Calculated properties

Fm-3m Ag(111) on R-3m RbDyO2(10-14)
functional: r2SCAN+rVV10
remark: this method failed a lab check: work of separation
work of separation: 0.66 J/m²

Ru(0001) grown on GaS(0001)
functional: r2SCAN+rVV10
remark: this method failed a lab check: work of separation
work of separation: 1.07 J/m²

Rb2S3(110) grown on MnO(100)
functional: r2SCAN+rVV10
work of separation: 0.40 J/m²
shortest distance across: 2.58 Å
interface dipole: -0.77 eV

V3Sb(110) grown on cubic PbTiO3(110)
functional: r2SCAN+rVV10
remark: this method failed a lab check: work of separation
work of separation: 3.50 J/m²

FeP2(101) grown on LaCuO2(01-12)
functional: r2SCAN+rVV10
work of separation: 1.23 J/m²
shortest distance across: 1.63 Å
interface dipole: 0.81 eV

Sr(111)/rhombohedral perovskite-structured LaAlO3(11−20) interface
functional: r2SCAN+rVV10
remark: this method failed its lab check
work of separation: 1.10 J/m²
work of adhesion (at most twice the metal's surface energy): 0.86 J/m²
contact angle: 0 degrees

P63/mmc Tl(10-10) on P-4m2 Si3Ge(210) [diamond structure (310)]
functional: r2SCAN+rVV10
remark: this method failed a lab check: work of separation
work of separation: 1.36 J/m²

V2AlC(0001) grown on MoSe2(0001)
functional: r2SCAN+rVV10
remark: this method failed a lab check: work of separation
work of separation: 1.79 J/m²

I-42d CuInTe2(001) on Fm-3m MgSe(100)
functional: r2SCAN+rVV10
work of separation: 0.28 J/m²
shortest distance across: 2.98 Å
interface dipole: 0.34 eV

YGa2(10-11) grown on Ta3S2(010)
functional: r2SCAN+rVV10
work of separation: 0.85 J/m²
shortest distance across: 2.39 Å
contact potential: -0.78 eV

P63/mmc Ti2GaC(0001) on F-43m GaP(110)
functional: r2SCAN+rVV10
remark: this method failed a lab check: work of separation
work of separation: 3.45 J/m²

NbSe2 bilayer (space group No. 160)
functional: r2SCAN+rVV10
remark: this method failed a lab check: work of separation
work of separation: 0.363 J/m²